Calculations on Sc6Sn2Ge (space group No. 189) with r2SCAN meta-GGA yield a Curie temperature of 688 K, a spin wave stiffness of 590 meV Å² and an exchange stiffness of 6.8 pJ/m.
Calculations on EuSn2Br6 (space group No. 166) with r2SCAN+U yield a Curie temperature of 3.2 K, a mean field temperature of 6.6 K, a Curie Weiss temperature of 6.6 K and a magnon bandwidth of 0.73 meV.